CdI2-type MgI2; MS2; unit-cell edge length a: 4.169 Å; c lattice constant: 7.287 Å; vs measured: a = 4.14, c = 6.9 Å (CdI2 type)